First-principles data

According to DFT-LDA, tetragonal Cr1 N5 V4 (I4/m) has a density of states within about 0.2 eV of the Fermi energy of 0.776 states/eV per atom, a spin polarisation of the electronic states near the Fermi level of 29.20 % and a highest spin moment of any atom of 2.170 Bohr magnetons.
At the rVV10 level, trigonal Al1 B2 P3 (P3m1) shows a V/N of 16.4 Å³ per atom.
At the PBE+D4 level, monoclinic Cd6 S3 Se2 Te1 (Cm) (-1% uniaxial strain along [001]) shows an electron effective mass of 0.09 mₑ.
According to GGA-PBEsol, Cd3HgS2Se2 (Pmm2) (remark: doubtful: the gap is so narrow that the bands may be inverted) has an electron effective mass of 0.04 mₑ.
According to PET-OMat-S (machine-learned potential), TaNb2N3 (C2/m) has a V/N of 10.9 Å³ per atom.
At the PBE+U level, orthorhombic Ag1 Cd1 O4 V1 (Pnma) shows an electron effective mass of 0.91 mₑ.
According to GGA-PBEsol, rhombohedral Co1 Ru1 Si4 (R-3m) (at 6 GPa) has an a-axis lattice constant of 3.703 Å, a length of lattice vector c of 20.02 Å, a ρ of 5.706 g/cm³, a mean nearest-neighbour (NN) spacing of 2.279 Å, a minimum first-shell coordination distance d_min of Si of 2.229 Å and a distance from Si to its farthest first-shell neighbor of 2.699 Å.
At the PBE+D3(BJ) level, tetragonal calcium hydride bromide (CaHBr) (P4/nmm) (+2% biaxial strain in the (001) plane) (remark: without LO-TO splitting) shows a highest optical phonon frequency at Γ of 996 cm⁻¹.